- amorphous HfO$_2$ surface model (OH coverage = 6.7 nm⁻²), band of the bend of OH bonded to two Hf (the 2nd highest in wavenumber of 6 such; one mode per cell) at the reacting site before the step O-H* + O-HfCl3* → (O)2HfCl2* + HCl (earlier: HfCl4 binds at O-H and loses Cl as HCl), 1.2 nm² cell: r²SCAN+rVV10 (remark: not checked against measurements; one small patch, and a learned potential made the glass) I$_{IR}$ per cell (E ⊥ surface) 0.1 km/mol
- pristine Ru(0001), band of the twist of CH2 bonded to C and three Ru (one mode per cell) at the reacting site after the step ZnEt2 → ZnEt* + Et*, 1.0 nm² cell: PBEsol (remark: not checked against measurements; the product may have lower forms) I$_{IR}$ per cell (E ⊥ surface) 0.0 km/mol